First-principles data

## bare TiN(100) surface, tricarbonyl(cycloheptatriene)molybdenum adsorbed on a full inhibitor layer of trimethoxy(propyl)silane (bound by Si(nPr)(OMe)3 → SiC5H13O2* + CH3O*; 1.7 per nm²), A = 1.78 nm² per cell
r²SCAN+rVV10 results
shortest distance from the molecule's O to the surface's Ti: 2.15 Å
height of the precursor's Mo above the undisturbed layer's top heavy atom: 0.2 Å
net Bader charge of the adsorbed molecule: -1.14 e